DFT results

Ba2 Co2 F2 O1 S2 [I4/mmm] by GGA-PBEsol (remark: doubtful) → c 18.85 Å
Mg2TiSnO6 [R3], -1.2% biaxial strain in the (10-10) plane by GGA-PBEsol → c 13.80 Å, mass density 4.866 g/cm3, mean nearest-neighbour (NN) spacing 1.963 Å, min. Sn–1NN distance 2.005 Å, maximum first-shell bond length around tin 2.167 Å, relative change in the (10-10) interplanar spacing 0.936 %
Co6 Fe2 Ni1 Si3 [I4/mmm], under uniaxial strain of -1% in the [100] direction by GGA-PBEsol → c 16.64 Å, mass density 8.004 g/cm3, mean nearest-neighbour (NN) spacing 2.370 Å, min. Co–1NN distance 2.350 Å, maximum first-shell bond length around cobalt 2.754 Å, mean transverse strain ε_trans 0.391 %
TaMoC2 [R-3m], +3.6% biaxial strain in the (10-10) plane by GGA-PBEsol → c 15.69 Å, mass density 11.32 g/cm3, mean nearest-neighbour (NN) spacing 2.198 Å, min. Ta–1NN distance 2.198 Å, maximum first-shell bond length around tantalum 2.244 Å, relative change in the (10-10) interplanar spacing -2.533 %